DFT results

1. hexagonal BaCu2 (P6/mmm, No. 191): RPA@r²SCAN (remark: doubtful: it includes the strain energy of another functional's geometry) enthalpy of formation -0.04 eV atom⁻¹
2. orthorhombic Ba4P2S (Cmce, No. 64): HSE06 enthalpy of formation -1.32 eV atom⁻¹